Calculated properties

Q: What does HSE06+D3(BJ) give for CuC2NH2Br (P-1) (-1.2% biaxial strain in the (010) plane) (remark: without LO-TO splitting)?
A: The highest phonon wavenumber at q = 0 (without LO–TO splitting) is 3226 cm^-1.

Task: estimate the PET-OMAD-S (machine-learned potential) result for HfTaZrSi6 (#3).
Answer: formation enthalpy -0.60 eV atom⁻¹

Q: What does MACE-MPA-0 (machine-learned potential) give for YAg2GaS4 (#82)?
A: The Voigt–Reuss–Hill shear modulus is 10.89 GPa, the Young's modulus (Voigt–Reuss–Hill average) is 30.37 GPa, the elastic tensor component C11 is 55.20 GPa, the elastic tensor component C12 is 43.98 GPa, the elastic tensor component C13 is 43.43 GPa and the elastic tensor component C33 is 58.44 GPa.

Q: What does PBEsol give for Mn2FeAl (#123) (on the lattice of Mn2FeGa)?
A: The average nearest-neighbour interatomic distance is 2.484 angstrom and the mean Al-site bond distance (CN = 12) is 2.556 angstrom.

Q: What does LDA give for AuLi4 (#139) (on the lattice of AuMg4)?
A: The calculated bandgap is 0.00 eV.

Task: estimate the BEEF-vdW result for W2IrCo (P4/mmm).
Answer: calculated bandgap 0.00 eV

Task: estimate the PBEsol result for Na3CrH6 (R-3).
Answer: min. optical phonon freq. at Γ (imag. as negative) 52.92 cm^-1

Q: What does MS2 give for LiHg2TlSe2S2 (C2) (remark: doubtful: it includes the strain energy of another functional's geometry)?
A: The LiHg2TlS4–LiHg2TlSe4 mixing energy (I-42m endmembers as reference) is 1.489 meV atom⁻¹.

Q: What does r²SCAN give for Zr3GeO8 (I-42m) (+2.25% shear strain between [001] and [110])?
A: The static dielectric constant is 22.7.

Q: What does HSE06 give for Zr3Nb3Ir2 (#155)?
A: The density of states N(E) averaged over approximately EF ± 0.2 eV is 0.594 states/eV per atom.

Task: estimate the r²SCAN result for Sr2BiSb2 (#71).
Answer: min. optical phonon freq. at Γ (imag. as negative) 58.24 cm^-1

Task: estimate the PBEsol result for Li2Ca2Br5Cl (P1).
Answer: static dielectric constant 8.9